First-principles data

Q: What does TASK give for an O vacancy near the interface of monoclinic-phase HfO2(001) on an amorphous SiO2 layer (0.6 Å into the amorphous SiO2 from interface 2, at a site bonded to 1 Hf + 1 Si) (remark: one site in one model; shallow levels aren't counted)?
A: The equilibrium defect charge state for EF at the monoclinic HfO2 VBM is 2 e and the defect charge state favoured when the Fermi level sits at the conduction-band minimum of m-HfO2 is -2 e.